First-principles data

According to DFT-PBEsol, the O_C defect in 4H-SiC [P63mc] (4H polytype, hexagonal (h) C site, charge +2) has a distance between O and its 3 nearest Si neighbours of 2.00 Å, a force constant k of the O–Si stretch (3 nearest Si atoms) of -1.6 eV/Å², a 4th shortest O–Si interatomic distance of 2.02 Å and an O–Si stretching force constant for the 4th nearest Si atom of -1.8 eV/Å².